Our DFT code (LDA) run on SH on Si(111) finished: grafting energy (ΔE_graft) = -0.593 eV per site
PBEsol run on ⅓ CH3 + ⅓ F + ⅓ H on Si(111) at −1.5% strain finished: grafting energy (ΔE_graft) = -0.193 eV per site
PBEsol run on ⅓ H + ⅓ I + ⅓ SiH3 on Si(111) at −2% strain finished: grafting energy (ΔE_graft) = -0.293 eV per site
Our DFT code (LDA) run on Si(111) with mixed Br/Cl/NC termination (1/3 ML each) under +3% strain finished: grafting energy (ΔE_graft) = -0.602 eV per site, IP = 6.57 eV, Eea = 6.29 eV
VASP (PBE) run on Si-polar (111) surface of zinc-blende SiC with CN at two-thirds of the sites and arsenic at the rest finished: grafting energy (ΔE_graft) = 0.544 eV per site, IP = 9.56 eV, Eea = 8.21 eV
PBEsol run on 1:1:1 CN/H/SiH3-terminated 3C-SiC(111) (C face, ε = +0.8%) finished: grafting energy (ΔE_graft) = 0.152 eV per site
Our DFT code (LDA) run on mixed H/SH-functionalized 3C-SiC(111) (Si face, H:SH = 2:1) finished: grafting energy (ΔE_graft) = -0.186 eV per site, IP = 6.18 eV
PBEsol run on Si-face 3C-SiC(111) terminated with 2/3 H and 1/3 OH under +2% strain finished: grafting energy (ΔE_graft) = -0.257 eV per site